First-principles data

With vdW-DF3-opt2, we obtain for Al2Ti2S7 (space group P-3m1) a net magnetization of 0.0 Bohr magnetons per atom.

Calculations on monoclinic nickel diphosphide (compare: structure) with LDA against the same structure relaxed again yield a LDA energy above the lower-energy polymorph in the trial report of 67 meV atom⁻¹.

With DFT-r2SCAN, we obtain for CsAlO(TeO3) (space group Cmc21) a mass density of 4.49 g cm⁻³, a ΔE vs. competing phases of 20 meV atom⁻¹ and an E_coh of 4.66 eV atom⁻¹.

With DFT-r2SCAN, we obtain for Gd4Au2O9 (gadolinium gold oxide) (space group Pbcn, No. 60) a maximum magnetic moment on an individual atom of 6.86 μB, a magnetization of 0.00 T and an energy of the lowest non-ferromagnetic order relative to the ferromagnetic state of -2 meV per magnetic atom.